Simulation summary

4H-SiC (space group P63mc), Be on C's site, 4H polytype, charge +1, spin 3/2, on the quasi-cubic site of C, about C3v symmetry, nucleus: C with 4 Si at 1.85 to 1.90 Å, 3.09 Å from the atom with the most spin, mean of 3 alike by PBEsol on HSE06 geometries (remark: this charge is never the stable one) -> A_iso(¹³C) 5.79 MHz, b(¹³C) (where A∥ = a + 2b) 2.14 MHz, spin density integrated over the atom's Voronoi cell 0.065 electrons
adsorbate-free Ir (111) facet, surface Ir atom (bonded to H and 9 Ir; level with the adsorbate-free surface's top heavy atom; one of 2 alike) beside the adsorbed product of the step C5H5* → C5H4* + H* (earlier: Cp is adsorbed alone), adsorbed at a surface density of 0.98 × 10¹⁴ per cm² by r2SCAN+rVV10 (remark: the product may have lower forms) -> bonded Ir–H distance 1.93 Å, minimum Ir–Ir bond length 2.64 Å, longest Ir–Ir bond length 2.85 Å
In-Ga-Zn oxide (amorphous, 3:2:1 metal atomic ratio), O atom (neighbours Ga at 1.92 Å (which has 5 O), In at 2.09 Å (5 O), In at 2.16 Å (6 O), In at 2.47 Å (5 O); 3.69 Å from the defect) at an O vacancy (charge +2; the missing O was bonded to 2 In and 2 Ga; nearest metals In at 2.2 Å, Ga at 2.2 Å, Ga at 2.3 Å, In at 2.4 Å and In at 3.0 Å), broadened by 1 eV, energy scale aligned to the experimental peak of ZnO by LAK with a full core hole on r2SCAN geometries (remark: not checked against measurements; a learned potential made the glass; includes a lasting rearrangement of the glass) -> O K-edge absorption cross section at the 1st of 4 peaks 0.61 Mb, σ_abs at O K-edge peak 2 of 4 0.96 Mb, σ_peak (O K-edge XAS, peak 3 of 4) 1.00 Mb, absolute height of the 4th of 4 oxygen K-edge XAS peaks 0.39 Mb
NH2/NH-terminated β-Si3N4(0001) (6.0 and 6.0 nm⁻², respectively), reaction N-H* + Si(NCO)4 → N-Si(NCO)3* + HNCO (first ligand exchange), lateral cell size 1.50 nm² by transition-state theory on r2SCAN+rVV10 (remark: this method missed its lab check on barriers) -> log10 of the gas-surface reaction rate per available site (s⁻¹) at a reactant partial pressure of 1 Torr and 100 °C 2.4, log10 of the gas-surface reaction rate per available site (s⁻¹) at a reactant partial pressure of 1 Torr and 200 °C 1.2, log10 of the gas-surface reaction rate per available site (s⁻¹) at a reactant partial pressure of 1 Torr and 300 °C 0.4, log10 of the gas-surface reaction rate per available site (s⁻¹) at a reactant partial pressure of 1 Torr and 400 °C -0.1, common logarithm of the rate coefficient in s⁻¹ for reaction from the adsorbed state at T = 100 °C 9.6, common logarithm of the rate coefficient in s⁻¹ for reaction from the adsorbed state at T = 200 °C 10.2
In-Ga-Zn oxide (amorphous, 3:1:2 metal atomic ratio), O atom (bonded to 3 In and 1 Ga; 3.86 Å from the defect) at an O vacancy (charge 0; the missing O was bonded to 1 In and 2 Zn; nearest metals Zn at 1.7 Å, Zn at 1.8 Å, In at 1.8 Å, In at 3.2 Å and Ga at 3.5 Å) by r2SCAN (remark: not checked against measurements; a learned potential made the glass; with the core hole its sign may differ) -> initial-state contribution to the O 1s binding energy shift from the average over O atoms in the defect-free film 0.03 eV, O 1s binding energy shift in the initial-state approximation, relative to the same atom without the defect 0.07 eV
clean Ge(111)-2×2 with adatoms, reaction PCl3(g) → PCl2* + Cl* (dissociative adsorption; PCl2 goes to the Ge adatom and Cl to the Ge rest atom) at an adatom and the nearest rest atom (bare Ge and bare Ge), 1.66 nm² cell by r2SCAN+rVV10 (remark: not checked against measurements) -> E_ads before reaction (negative = bound) -0.59 eV, product energy referenced to the separated reactants -1.64 eV
cubic Al4Sb3As (space group No. 215), Ni dopant on an Al site (Ni_Al), alloy with ordered site occupancies by r2SCAN+rVV10 (remark: this charge state isn't settled) -> nearest-neighbour Ni–As distance, charge state +1 2.35 Å, displacement of Ni from the lattice site in charge state +1 0.13 Å, nearest-neighbour Ni–As distance, charge state 0 2.37 Å, displacement of Ni from the lattice site in charge state 0 0.08 Å
AlN(10-10) with all Al on-top sites singly occupied by NH2 and all N on-top sites by H, band of the rock of NH2 bonded to Al and Hf (one mode per cell) at the reacting site after the step N-H* + HfCl4 → N-HfCl3* + HCl, A_cell = 0.9 nm² by r2SCAN+rVV10 (remark: noisy force constants; the product may have lower forms; less sure, as it couples to atoms that were held) -> contrib. of named motion to band 45 %